When the reaction P(SiH3)3(g) → P(SiH3)2* + SiH3* (dissociative adsorption) at the two atoms of one dimer (bare Si and bare Si) on H-terminated Si(001)-(2×1) except at the reaction site (slab model with a 2.36 nm² lateral cell) is calculated with HSE06-D3(BJ)//r²SCAN+rVV10 with a ωB97M-V cluster correction (remark: not checked against measurements), the adsorption energy of the reactant before it reacts (negative values mean binding) is -1.61 eV and the ΔE_rxn from the separated reactants to the product is -2.87 eV.
We ran r²SCAN+rVV10 on the reaction O-MoCl4* + N2H4 → O-MoCl3(NHNH2)* + HCl (co-reactant's ligand exchange; following O-H* + MoCl5 → O-MoCl4* + HCl; the grafted Mo is bonded to one O of the surface) on hydroxylated (101) surface of α-cristobalite SiO₂, 4.9 OH nm⁻², all single silanols (slab model with a 1.63 nm² lateral cell) (remark: not checked against measurements) and found that its adsorption energy of the reactant before it reacts (negative values mean binding) is -1.81 eV, its E_rxn (separated products vs. separated reactants) is -0.66 eV, its reaction energy from separated reactants to separated products, best site found is -0.82 eV, its pre-desorption reaction energy, from separated reactants to adsorbed products is -0.92 eV and its energy of desorption of the gaseous product is 0.26 eV.
When the etch step (*Ge)2(*GeH)SiH + HCl(g) → (*Ge)2SiHCl + *GeH2 (HCl breaking the Si-Ge dimer bond) on (100)-(2×1) Si₀.₅Ge₀.₅ with one H on each dimer atom (starting geometry around one Si atom: Si-H bond of 1.49 Å, Si-Ge bonds of 2.38, 2.39 and 2.44 Å, in a cell of 1.22 nm²) is calculated with r²SCAN+rVV10 (remark: not checked against measurements; one random arrangement of the alloy), the ΔE_ads before reaction (negative if bound) is -0.14 eV and the ΔE from the separated reactants to the product is -0.85 eV.
When the reaction O-H* + AlMe2(OiPr) → O-AlMe(OiPr)* + CH4 (first ligand exchange) on hydroxylated monoclinic HfO2(001), with 7.6 bridging OH per nm² (simulation box cross-sectional area: 1.06 nm2) is calculated with r²SCAN+rVV10 (remark: not checked against measurements), the ΔE_ads of the pre-reaction complex (negative when bound) is -2.90 eV, the energy of reaction ΔE_r (reactants and products both separated) is -2.71 eV, the overall reaction energy at the most favourable site found (isolated reactants → isolated products) is -4.38 eV, the pre-desorption reaction energy E_rxn (vs. separated reactants) is -2.90 eV and the volatile by-product desorption energy is 0.19 eV.